Simulation summary

Task: estimate the r2SCAN+rVV10 result for a trigonal TiTe$_{2}$(0001)/tetragonal Zr$_{5}$Te$_{4}$(110) junction.
Answer: work of separation W$_{sep}$ 0.605 J/m^2, minimum distance across the interface d$_{min}$ 2.99 Å and Φ(TiTe$_{2}$) − Φ(Zr$_{5}$Te$_{4}$) 1.36 eV

Task: estimate the r2SCAN+rVV10 with HSE06 band edges result for a film of fcc Cu(100) on orthorhombic SrBi$_{2}$Ta$_{2}$O$_{9}$(100) (remark: this method failed a lab check: a barrier's change between two metals on one substrate).
Answer: barrier height Φ$_{Bn}$ 0.734 eV and barrier height Φ$_{Bp}$ 3.00 eV

Q: What does r2SCAN+rVV10 give for P6/mmm MgB2(10-11) on Pmmn TaNi3(010)?
A: The work of separation W$_{sep}$ is 4.08 J/m^2, the minimum distance across the interface d$_{min}$ is 1.92 Å and the Φ(MgB$_{2}$) − Φ(TaNi$_{3}$) is -1.18 eV.

Task: estimate the r2SCAN+rVV10 result for a cubic Ir(111)/trigonal BaMg$_{2}$Sb$_{2}$(10-11) junction, fit 2.
Answer: minimum distance across the interface d$_{min}$ 2.68 Å and interfacial dipole shift 2.58 eV